DFT results

r²SCAN + harmonic transition-state theory run on molybdenum mononitride (space group Pnma), interstitial Ar (Ar_i) diffusion, at rest Ar takes a site of N and pushes that atom out, in the fastest direction, along [010] (remark: not checked against measurements; the small cell strains the interstitial, raising its energy; the barrier along one axis is at rougher settings; one hop wasn't confirmed by a DFT saddle, so a barrier may be higher; most of the impurity would be trapped at vacancies, so a measured diffusivity would be lower) finished: log₁₀[D(100 °C)/(m² s⁻¹)] = -37.2, log₁₀[D(400 °C)/(m² s⁻¹)] = -23.9, log₁₀[D(800 °C)/(m² s⁻¹)] = -17.8, apparent activation energy of the diffusion coefficient at 400 °C = 2.20 eV, log₁₀[D₀/(m² s⁻¹)] at 400 °C = -7.5
PBEsol + harmonic transition-state theory on rescaled r²SCAN geometries and vibrations run on N2 Ta1 Ti1 (space group I4_1/amd), interstitial F (F_i) diffusion, in the slowest direction, nearly isotropic (remark: not checked against measurements; the real crystal is probably full of vacancies, unlike this ideal one; most of the impurity would be trapped at vacancies, so a measured diffusivity would be lower) finished: log₁₀[D(100 °C)/(m² s⁻¹)] = -18.7, log₁₀[D(400 °C)/(m² s⁻¹)] = -13.5, log₁₀[D(800 °C)/(m² s⁻¹)] = -11.1, apparent activation energy of the diffusion coefficient at 400 °C = 0.86 eV, log₁₀[D₀/(m² s⁻¹)] at 400 °C = -7.1
RPBE + harmonic transition-state theory on rescaled r²SCAN geometries and vibrations run on additional O atom in a-Ni60Nb40, mean over cells, no tunneling (remark: not checked against measurements; an unconverged hop may be higher; a most stable site has a host atom moved to another place, and a lower one may have been missed; for H in metallic glasses such barriers are mostly above the measured ones; a learned potential made the glass; may be off by several orders of magnitude) finished: common logarithm of the diffusion coefficient D (m² s⁻¹) at 25 °C = -33.1, common logarithm of the diffusion coefficient D (m² s⁻¹) at 100 °C = -27.8, common logarithm of the diffusion coefficient D (m² s⁻¹) at 400 °C = -18.4
RPBE + harmonic transition-state theory on rescaled r²SCAN geometries and vibrations run on additional O atom in a-Cu50Zr50, mean over cells, no tunneling (remark: not checked against measurements; a site's energy may be too low, if the glass itself settled; a most stable site has a host atom moved to another place, and a lower one may have been missed; for H in metallic glasses such barriers are mostly above the measured ones; a learned potential made the glass; may be off by several orders of magnitude) finished: common logarithm of the diffusion coefficient D (m² s⁻¹) at 25 °C = -33.5, common logarithm of the diffusion coefficient D (m² s⁻¹) at 100 °C = -28.1, common logarithm of the diffusion coefficient D (m² s⁻¹) at 400 °C = -18.6
RPBE + harmonic transition-state theory on rescaled r²SCAN geometries and vibrations run on ruthenium oxide (space group P4_2/mnm), interstitial N (N_i) diffusion, at rest N takes a site of O and pushes that atom out (remark: not checked against measurements; run without spin, though r2SCAN would give the crystal moments; most of the impurity would be trapped at vacancies, so a measured diffusivity would be lower) finished: log₁₀[D(100 °C)/(m² s⁻¹)] = -23.7, log₁₀[D(400 °C)/(m² s⁻¹)] = -16.1, log₁₀[D(800 °C)/(m² s⁻¹)] = -12.5, apparent activation energy of the diffusion coefficient at 400 °C = 1.28 eV, log₁₀[D₀/(m² s⁻¹)] at 400 °C = -6.5
RPBE + harmonic transition-state theory on rescaled r²SCAN geometries and vibrations run on titanium monoaluminide (space group P4/mmm), interstitial Ar (Ar_i) diffusion, in the fastest direction, within the (001) plane (remark: not checked against measurements; run without spin, though r2SCAN would give the crystal moments; most of the impurity would be trapped at vacancies, so a measured diffusivity would be lower; reaching this path from the most stable site may cost more) finished: log₁₀[D(100 °C)/(m² s⁻¹)] = -20.0, log₁₀[D(400 °C)/(m² s⁻¹)] = -13.8, log₁₀[D(800 °C)/(m² s⁻¹)] = -10.8, apparent activation energy of the diffusion coefficient at 400 °C = 1.03 eV, log₁₀[D₀/(m² s⁻¹)] at 400 °C = -6.1
r²SCAN + harmonic transition-state theory run on Al3 Ni2 (space group P-3m1), interstitial I (I_i) diffusion, at rest I takes a site of Al and pushes that atom out, in the slowest direction, within the (001) plane (remark: not checked against measurements; the lowest interstitial has a host atom off its site, which may take a high barrier to reach; in the undisturbed crystal it would dissolve less, bind to vacancies much more strongly and perhaps move faster; one saddle of the network is mostly a move of host atoms, with an assumed prefactor; most of the impurity would be trapped at vacancies, so a measured diffusivity would be lower; reaching this path from the most stable site may cost more) finished: log₁₀[D(100 °C)/(m² s⁻¹)] = -28.2, log₁₀[D(400 °C)/(m² s⁻¹)] = -18.8, log₁₀[D(800 °C)/(m² s⁻¹)] = -14.4, apparent activation energy of the diffusion coefficient at 400 °C = 1.56 eV, log₁₀[D₀/(m² s⁻¹)] at 400 °C = -7.1
RPBE + harmonic transition-state theory on rescaled r²SCAN geometries and vibrations run on nickel disilicide (space group Fm-3m), interstitial O (O_i) diffusion (remark: not checked against measurements) finished: log₁₀[D(100 °C)/(m² s⁻¹)] = -18.0, log₁₀[D(400 °C)/(m² s⁻¹)] = -12.9, log₁₀[D(800 °C)/(m² s⁻¹)] = -10.5, apparent activation energy of the diffusion coefficient at 400 °C = 0.85 eV, log₁₀[D₀/(m² s⁻¹)] at 400 °C = -6.6
RPBE + harmonic transition-state theory on rescaled r²SCAN geometries and vibrations run on N3 Nb4 (space group I4/mmm), interstitial O (O_i) diffusion, at rest O takes a site of N and pushes that atom out, in the fastest direction, within the (001) plane (remark: not checked against measurements; the lowest interstitial has a host atom off its site, which may take a high barrier to reach; in the undisturbed crystal it would dissolve less, bind to vacancies more strongly and perhaps move faster; one saddle of the network is mostly a move of host atoms, with an assumed prefactor; a lower path may have been missed; reaching this path from the most stable site may cost more) finished: log₁₀[D(100 °C)/(m² s⁻¹)] = -48.8, log₁₀[D(400 °C)/(m² s⁻¹)] = -29.9, log₁₀[D(800 °C)/(m² s⁻¹)] = -21.2, apparent activation energy of the diffusion coefficient at 400 °C = 3.13 eV, log₁₀[D₀/(m² s⁻¹)] at 400 °C = -6.5
RPBE + harmonic transition-state theory on rescaled r²SCAN geometries and vibrations run on Ru2Al3 (space group I4/mmm), Br migration by the interstitial mechanism, in the slowest direction, along [001] (remark: not checked against measurements; the small cell strains the interstitial, raising its energy; the small cell strains the saddle, raising its energy; most of the impurity would be trapped at vacancies, so a measured diffusivity would be lower; reaching this path from the most stable site may cost more) finished: log₁₀[D(100 °C)/(m² s⁻¹)] = -43.7, log₁₀[D(400 °C)/(m² s⁻¹)] = -26.7, log₁₀[D(800 °C)/(m² s⁻¹)] = -18.9, apparent activation energy of the diffusion coefficient at 400 °C = 2.81 eV, log₁₀[D₀/(m² s⁻¹)] at 400 °C = -5.6
PBEsol + harmonic transition-state theory on rescaled r²SCAN geometries and vibrations run on platinum dialuminide (space group Fm-3m), interstitial F (F_i) diffusion (remark: not checked against measurements; the lowest interstitial has a host atom off its site, which may take a high barrier to reach; in the undisturbed crystal it would dissolve less, bind to vacancies more strongly and perhaps move faster; an unconverged hop may be higher; reaching this path from the most stable site may cost more) finished: log₁₀[D(100 °C)/(m² s⁻¹)] = -16.3, log₁₀[D(400 °C)/(m² s⁻¹)] = -12.4, log₁₀[D(800 °C)/(m² s⁻¹)] = -10.5, apparent activation energy of the diffusion coefficient at 400 °C = 0.66 eV, log₁₀[D₀/(m² s⁻¹)] at 400 °C = -7.4
r²SCAN + harmonic transition-state theory run on tungsten monocarbide (space group P-6m2), interstitial Ar (Ar_i) diffusion, at rest Ar takes a site of C and pushes that atom out, in the fastest direction, nearly isotropic (remark: not checked against measurements; the small cell strains the interstitial, raising its energy; the small cell strains the saddle, raising its energy; most of the impurity would be trapped at vacancies, so a measured diffusivity would be lower) finished: log₁₀[D(100 °C)/(m² s⁻¹)] = -46.9, log₁₀[D(400 °C)/(m² s⁻¹)] = -29.1, log₁₀[D(800 °C)/(m² s⁻¹)] = -20.8, apparent activation energy of the diffusion coefficient at 400 °C = 2.96 eV, log₁₀[D₀/(m² s⁻¹)] at 400 °C = -6.9
r²SCAN+rVV10 + harmonic transition-state theory on rescaled r²SCAN geometries and vibrations run on W2C (space group P-31m), O migration by the interstitial mechanism, in the fastest direction, within the (001) plane (remark: not checked against measurements; most of the impurity would be trapped at vacancies, so a measured diffusivity would be lower) finished: log₁₀[D(100 °C)/(m² s⁻¹)] = -20.7, log₁₀[D(400 °C)/(m² s⁻¹)] = -14.5, log₁₀[D(800 °C)/(m² s⁻¹)] = -11.6, apparent activation energy of the diffusion coefficient at 400 °C = 1.03 eV, log₁₀[D₀/(m² s⁻¹)] at 400 °C = -6.7
r²SCAN + harmonic transition-state theory run on TaB2 (space group P6/mmm), C migration by the interstitial mechanism, in the fastest direction, within the (001) plane (remark: not checked against measurements; the real crystal is probably full of vacancies, unlike this ideal one; most of the impurity would be trapped at vacancies, so a measured diffusivity would be lower) finished: log₁₀[D(100 °C)/(m² s⁻¹)] = -14.9, log₁₀[D(400 °C)/(m² s⁻¹)] = -11.3, log₁₀[D(800 °C)/(m² s⁻¹)] = -9.7, apparent activation energy of the diffusion coefficient at 400 °C = 0.59 eV, log₁₀[D₀/(m² s⁻¹)] at 400 °C = -6.9
RPBE + harmonic transition-state theory on rescaled r²SCAN geometries and vibrations run on additional Ar atom in a-TiN, mean over cells, no tunneling (remark: not checked against measurements; the glass itself settled at a site, which makes this unsure; a most stable site has a host atom moved to another place, and a lower one may have been missed; mostly host atoms move at a saddle, so the prefactor is poor; leaves out a cell with no converged saddle; for H in metallic glasses such barriers are mostly above the measured ones; a learned potential made the glass; may be off by several orders of magnitude) finished: common logarithm of the diffusion coefficient D (m² s⁻¹) at 25 °C = -90.3, common logarithm of the diffusion coefficient D (m² s⁻¹) at 100 °C = -73.6, common logarithm of the diffusion coefficient D (m² s⁻¹) at 400 °C = -44.0
PBEsol + harmonic transition-state theory on rescaled r²SCAN geometries and vibrations run on an extra Cl atom in amorphous TaC, mean over cells, no tunneling (remark: not checked against measurements; a site's energy may be too low, if the glass itself settled; a most stable site has a host atom moved to another place, and a lower one may have been missed; an unconverged hop may be higher; mostly host atoms move at a saddle, so the prefactor is poor; leaves out a cell with no converged saddle; for H in metallic glasses such barriers are mostly above the measured ones; a learned potential made the glass; may be off by several orders of magnitude) finished: common logarithm of the diffusion coefficient D (m² s⁻¹) at 25 °C = -76.8, common logarithm of the diffusion coefficient D (m² s⁻¹) at 100 °C = -62.8, common logarithm of the diffusion coefficient D (m² s⁻¹) at 400 °C = -38.1
r²SCAN+rVV10 + harmonic transition-state theory on rescaled r²SCAN geometries and vibrations run on N5 Ta4 (space group I4/m), interstitial O (O_i) diffusion, in the slowest direction, within the (001) plane (remark: not checked against measurements; most of the impurity would be trapped at vacancies, so a measured diffusivity would be lower) finished: log₁₀[D(100 °C)/(m² s⁻¹)] = -41.3, log₁₀[D(400 °C)/(m² s⁻¹)] = -25.6, log₁₀[D(800 °C)/(m² s⁻¹)] = -18.4, apparent activation energy of the diffusion coefficient at 400 °C = 2.60 eV, log₁₀[D₀/(m² s⁻¹)] at 400 °C = -6.2
r²SCAN + harmonic transition-state theory run on Ni3Si (space group Pm-3m), P migration by the interstitial mechanism, on the way P takes a site of Ni and pushes that atom out (remark: not checked against measurements; the small cell strains the interstitial, raising its energy; the small cell strains the saddle, raising its energy; one saddle of the network is mostly a move of host atoms, with an assumed prefactor; one hop wasn't confirmed by a DFT saddle, so a barrier may be higher; most of the impurity would be trapped at vacancies, so a measured diffusivity would be lower) finished: log₁₀[D(100 °C)/(m² s⁻¹)] = -14.5, log₁₀[D(400 °C)/(m² s⁻¹)] = -11.3, log₁₀[D(800 °C)/(m² s⁻¹)] = -9.8, apparent activation energy of the diffusion coefficient at 400 °C = 0.53 eV, log₁₀[D₀/(m² s⁻¹)] at 400 °C = -7.3
RPBE + harmonic transition-state theory on rescaled r²SCAN geometries and vibrations run on additional Ar atom in a-Ti35Al15N50, mean over cells, no tunneling (remark: not checked against measurements; a site's energy may be too low, if the glass itself settled; a cell of the glass isn't fully settled; the settled glass's own saddles weren't calculated, which makes the barrier unsure; a most stable site has a host atom moved to another place, and a lower one may have been missed; an unconverged hop may be higher; the glass itself settled at a site, which makes this unsure; mostly host atoms move at a saddle, so the prefactor is poor; for H in metallic glasses such barriers are mostly above the measured ones; a learned potential made the glass; may be off by several orders of magnitude) finished: common logarithm of the diffusion coefficient D (m² s⁻¹) at 25 °C = -84.3, common logarithm of the diffusion coefficient D (m² s⁻¹) at 100 °C = -68.8, common logarithm of the diffusion coefficient D (m² s⁻¹) at 400 °C = -41.3
RPBE + harmonic transition-state theory on rescaled r²SCAN geometries and vibrations run on titanium trialuminide (space group I4/mmm), interstitial Br (Br_i) diffusion, at rest Br takes a site of Al and pushes that atom out, in the fastest direction, within the (001) plane (remark: not checked against measurements; one saddle of the network is mostly a move of host atoms, with an assumed prefactor; most of the impurity would be trapped at vacancies, so a measured diffusivity would be lower) finished: log₁₀[D(100 °C)/(m² s⁻¹)] = -20.9, log₁₀[D(400 °C)/(m² s⁻¹)] = -15.0, log₁₀[D(800 °C)/(m² s⁻¹)] = -12.1, apparent activation energy of the diffusion coefficient at 400 °C = 0.99 eV, log₁₀[D₀/(m² s⁻¹)] at 400 °C = -7.5
r²SCAN + harmonic transition-state theory on rescaled RPBE geometries and vibrations run on Ni (space group Fm-3m), I migration by the interstitial mechanism, ferromagnetic, at rest I takes a site of Ni and pushes that atom out (remark: not checked against measurements; the lowest interstitial has a host atom off its site, which may take a high barrier to reach; in the undisturbed crystal it would dissolve less, bind to vacancies more strongly and perhaps move faster; the small cell strains the interstitial, raising its energy; the small cell strains the saddle, raising its energy; this functional tends to overestimate metals' moments; most of the impurity would be trapped at vacancies, so a measured diffusivity would be lower) finished: log₁₀[D(100 °C)/(m² s⁻¹)] = -20.2, log₁₀[D(400 °C)/(m² s⁻¹)] = -14.7, log₁₀[D(800 °C)/(m² s⁻¹)] = -12.2, apparent activation energy of the diffusion coefficient at 400 °C = 0.91 eV, log₁₀[D₀/(m² s⁻¹)] at 400 °C = -7.9
RPBE + harmonic transition-state theory on rescaled r²SCAN geometries and vibrations run on Al1 Sc1 (space group Pm-3m), interstitial He (He_i) diffusion (remark: not checked against measurements; most of the impurity would be trapped at vacancies, so a measured diffusivity would be lower) finished: log₁₀[D(100 °C)/(m² s⁻¹)] = -9.7, log₁₀[D(400 °C)/(m² s⁻¹)] = -8.1, log₁₀[D(800 °C)/(m² s⁻¹)] = -7.3, apparent activation energy of the diffusion coefficient at 400 °C = 0.27 eV, log₁₀[D₀/(m² s⁻¹)] at 400 °C = -6.1
r²SCAN+rVV10 + harmonic transition-state theory on rescaled r²SCAN geometries and vibrations run on Mo (space group Im-3m), I migration by the interstitial mechanism (remark: not checked against measurements; the small cell strains the interstitial, raising its energy; the small cell strains the saddle, raising its energy; most of the impurity would be trapped at vacancies, so a measured diffusivity would be lower) finished: log₁₀[D(100 °C)/(m² s⁻¹)] = -15.5, log₁₀[D(400 °C)/(m² s⁻¹)] = -12.1, log₁₀[D(800 °C)/(m² s⁻¹)] = -10.6, apparent activation energy of the diffusion coefficient at 400 °C = 0.56 eV, log₁₀[D₀/(m² s⁻¹)] at 400 °C = -8.0
RPBE + harmonic transition-state theory on rescaled r²SCAN geometries and vibrations run on iridium monosilicide (space group Pnma), interstitial F (F_i) diffusion, at rest F takes a site of Si and pushes that atom out, in the slowest direction, along [001] (remark: not checked against measurements; the barrier along one axis is at rougher settings; one hop wasn't confirmed by a DFT saddle, so a barrier may be higher; most of the impurity would be trapped at vacancies, so a measured diffusivity would be lower) finished: log₁₀[D(100 °C)/(m² s⁻¹)] = -21.8, log₁₀[D(400 °C)/(m² s⁻¹)] = -14.8, log₁₀[D(800 °C)/(m² s⁻¹)] = -11.6, apparent activation energy of the diffusion coefficient at 400 °C = 1.17 eV, log₁₀[D₀/(m² s⁻¹)] at 400 °C = -6.1
RPBE + harmonic transition-state theory on rescaled r²SCAN geometries and vibrations run on vanadium monocarbide (space group Fm-3m), interstitial O (O_i) diffusion, at rest O takes a site of C and pushes that atom out (remark: not checked against measurements; run without spin, though r2SCAN would give the crystal moments; a lower path may have been missed; most of the impurity would be trapped at vacancies, so a measured diffusivity would be lower) finished: log₁₀[D(100 °C)/(m² s⁻¹)] = -54.6, log₁₀[D(400 °C)/(m² s⁻¹)] = -33.3, log₁₀[D(800 °C)/(m² s⁻¹)] = -23.5, apparent activation energy of the diffusion coefficient at 400 °C = 3.54 eV, log₁₀[D₀/(m² s⁻¹)] at 400 °C = -6.8
r²SCAN + harmonic transition-state theory run on zirconium mononitride (space group Fm-3m), interstitial P (P_i) diffusion, at rest P takes a site of N and pushes that atom out (remark: not checked against measurements; the small cell strains the saddle, raising its energy; most of the impurity would be trapped at vacancies, so a measured diffusivity would be lower) finished: log₁₀[D(100 °C)/(m² s⁻¹)] = -46.0, log₁₀[D(400 °C)/(m² s⁻¹)] = -28.3, log₁₀[D(800 °C)/(m² s⁻¹)] = -20.2, apparent activation energy of the diffusion coefficient at 400 °C = 2.93 eV, log₁₀[D₀/(m² s⁻¹)] at 400 °C = -6.4
PBEsol + harmonic transition-state theory on rescaled r²SCAN geometries and vibrations run on tantalum metal (space group Im-3m), interstitial S (S_i) diffusion (remark: not checked against measurements) finished: log₁₀[D(100 °C)/(m² s⁻¹)] = -23.0, log₁₀[D(400 °C)/(m² s⁻¹)] = -15.7, log₁₀[D(800 °C)/(m² s⁻¹)] = -12.4, apparent activation energy of the diffusion coefficient at 400 °C = 1.21 eV, log₁₀[D₀/(m² s⁻¹)] at 400 °C = -6.7
RPBE + harmonic transition-state theory on rescaled r²SCAN geometries and vibrations run on Al1 N1 Ti2 (space group P6_3/mmc), interstitial O (O_i) diffusion, in the fastest direction, within the (001) plane (remark: not checked against measurements; one saddle of the network is mostly a move of host atoms, with an assumed prefactor) finished: log₁₀[D(100 °C)/(m² s⁻¹)] = -26.0, log₁₀[D(400 °C)/(m² s⁻¹)] = -17.0, log₁₀[D(800 °C)/(m² s⁻¹)] = -12.8, apparent activation energy of the diffusion coefficient at 400 °C = 1.50 eV, log₁₀[D₀/(m² s⁻¹)] at 400 °C = -5.8
RPBE + harmonic transition-state theory on rescaled r²SCAN geometries and vibrations run on platinum (space group Fm-3m), interstitial Br (Br_i) diffusion (remark: not checked against measurements; run without spin, though r2SCAN would give the crystal moments; the small cell strains the interstitial, raising its energy; the small cell strains the saddle, raising its energy; most of the impurity would be trapped at vacancies, so a measured diffusivity would be lower) finished: log₁₀[D(100 °C)/(m² s⁻¹)] = -12.3, log₁₀[D(400 °C)/(m² s⁻¹)] = -9.6, log₁₀[D(800 °C)/(m² s⁻¹)] = -8.4, apparent activation energy of the diffusion coefficient at 400 °C = 0.44 eV, log₁₀[D₀/(m² s⁻¹)] at 400 °C = -6.4
PBEsol + harmonic transition-state theory on rescaled r²SCAN geometries and vibrations run on an extra Cl atom in amorphous W2C, mean over cells, no tunneling (remark: not checked against measurements; the glass itself settled at a saddle, which makes this unsure; a most stable site has a host atom moved to another place, and a lower one may have been missed; mostly host atoms move at a saddle, so the prefactor is poor; a site's energy may be too low, if the glass itself settled; for H in metallic glasses such barriers are mostly above the measured ones; a learned potential made the glass; may be off by several orders of magnitude) finished: common logarithm of the diffusion coefficient D (m² s⁻¹) at 25 °C = -67.3, common logarithm of the diffusion coefficient D (m² s⁻¹) at 100 °C = -55.2, common logarithm of the diffusion coefficient D (m² s⁻¹) at 400 °C = -33.7
r²SCAN + harmonic transition-state theory run on Al1 Os1 (space group Pm-3m), interstitial I (I_i) diffusion, at rest I takes a site of Al and pushes that atom out (remark: not checked against measurements; the lowest interstitial has a host atom off its site, which may take a high barrier to reach; the small cell strains the interstitial, raising its energy; the small cell strains the saddle, raising its energy; one saddle of the network is mostly a move of host atoms, with an assumed prefactor; most of the impurity would be trapped at vacancies, so a measured diffusivity would be lower; reaching this path from the most stable site may cost more) finished: log₁₀[D(100 °C)/(m² s⁻¹)] = -23.5, log₁₀[D(400 °C)/(m² s⁻¹)] = -16.4, log₁₀[D(800 °C)/(m² s⁻¹)] = -13.1, apparent activation energy of the diffusion coefficient at 400 °C = 1.18 eV, log₁₀[D₀/(m² s⁻¹)] at 400 °C = -7.5
RPBE + harmonic transition-state theory on rescaled r²SCAN geometries and vibrations run on iridium dioxide (space group P4_2/mnm), interstitial N (N_i) diffusion, at rest N takes a site of O and pushes that atom out (remark: not checked against measurements; most of the impurity would be trapped at vacancies, so a measured diffusivity would be lower) finished: log₁₀[D(100 °C)/(m² s⁻¹)] = -36.9, log₁₀[D(400 °C)/(m² s⁻¹)] = -23.1, log₁₀[D(800 °C)/(m² s⁻¹)] = -16.7, apparent activation energy of the diffusion coefficient at 400 °C = 2.30 eV, log₁₀[D₀/(m² s⁻¹)] at 400 °C = -5.9